MnP-type NiSi (space group Pnma) (+4.5% (001) biaxial strain) was studied in HSE06, where its theoretical band-gap energy equals 0.0 eV. In experiments on unstrained NiSi (Pnma), the band gap is 0 eV (metallic, no gap).
Within HSE06, ordered In₀.₆Ga₀.₂Al₀.₂As (space group R3m) is found to have a conduction-band effective mass of 0.05 m_e.
Ca₂In₂Se₅ (space group P3̄m1) was studied in rev-vdW-DF2, where its lowest optical-branch frequency at the BZ center (negative for an imaginary mode) equals 23.83 1/cm.
Within PBEsol, LiInTe₂ (space group P3̄m1) (+1.5% [112̄0] uniaxial strain) (remark: without LO-TO splitting) is found to have a highest Γ-point phonon frequency of 250 1/cm.
Within HSE06, Sc₂Au₃Ag (space group P4mm) (remark: doubtful: it includes the strain energy of another functional's geometry) is found to have an E_f of -0.7 eV atom⁻¹.
Sc₂NiGa (space group P4/mmm) was studied in PBEsol+SOC, where its electronic DOS in a window of about ±0.2 eV centered on the Fermi energy equals 0.639 states/eV per atom.
YHfPt₄Ge₂ (space group P6̄m2) was studied in HSE06, where its theoretical band-gap energy equals 0.0 eV.
Within HSE06, fluorite-type PtGa₂ (-1% [001] uniaxial strain) is found to have a lowest optical-branch frequency at the BZ center (negative for an imaginary mode) of 162.8 1/cm.
Within r²SCAN, MgSiP₂O₈ (space group C2/m) is found to have an E_f of -2.6 eV atom⁻¹.
Within r2SCAN-L, LaLuS₂F₂ (space group C2/m) is found to have a volume of 18 Å³ per atom.
Within PBEsol+DMFT, L12 FePt₃ (uniaxial ε_[110] = +3%, ε_⊥ = 0) (remark: not the ground state) is found to have a maximum dynamically screened moment of a d shell in the paramagnetic state of 2.956 μB and a highest instantaneous on-site magnetic moment of the d electrons of 3.085 μB.
Within OFR2, Pb₂CdSnSe₄ (space group R3m) is found to have a m_h* (harmonic average over directions) of 0.237 m_e.
Within BLYP+SOC, VZrS₃Te (space group P3m1) (using the HfZrS₃Te cell parameters) is found to have an electronic DOS in a window of about ±0.2 eV centered on the Fermi energy of 0.528 states/eV per atom, a max. atomic spin moment m_s of 1.385 μB and a max. abs. orbital moment on a single atom of 0.025 μB.
Within r2SCAN+SOC, LaNiGe (space group I4₁md) is found to have an electronic DOS in a window of about ±0.2 eV centered on the Fermi energy of 0.711 states/eV per atom.
Within r²SCAN, ZnHgTi2O6 (space group R3) (-1.2% uniaxial strain along [0001]) is found to have a volume of 11 Å³ per atom.
Within AM05, MgCo₅ (space group P6̄2m) is found to have a magnetic moment per atom of 1.2 μB per atom.
Within r²SCAN, Rh (space group P6₃/mmc) (+2% (0001) biaxial strain) is found to have an in-plane ρ_0 × λ (⊥ c) of 4.309 10⁻¹⁶ Ω m², a ρλ figure of merit for c-axis transport of 3.721 10⁻¹⁶ Ω m², a strain energy of 18.35 meV per atom and an average in-plane stress (tensile positive) of 9.830 GPa.
Within HSE06, Au₃As (space group Pm3̄m) is found to have a theoretical band-gap energy of 1.2 eV.
Within PBEsol, La₂CoSn (space group R3m) (-1.6% (112̄0) biaxial strain) (remark: without LO-TO splitting) is found to have a highest Γ-point phonon frequency of 197 1/cm.
Within HSEsol, Co3GeAl2 (space group P4/mmm) is found to have a volume of 11 Å³ per atom.
CdCN2 (space group R-3m) was studied in PET-OMat-S (machine-learned potential), where its average lattice thermal conductivity at 300 K equals 4.353 W m⁻¹ K⁻¹, its κ_L (⊥ c, 300 K) equals 3.723 W m⁻¹ K⁻¹, its lattice thermal conductivity in the c direction at 300 K equals 5.612 W m⁻¹ K⁻¹ and its average κ_L at 300 K (isotopically pure) equals 4.374 W m⁻¹ K⁻¹.
Within HSE06, Ba₂SrNSb (space group P4/mmm) (using the Ba₂SrNBi cell parameters) is found to have a theoretical minimum vertical band gap of 0.358 eV.
Within r²SCAN, Mg2GeO4 (space group P-3m1) is found to have a static k value of 8.
Within PBEsol, LiAg₂Al₃Te₆ (space group P31m) (remark: doubtful) is found to have a static k value of 24.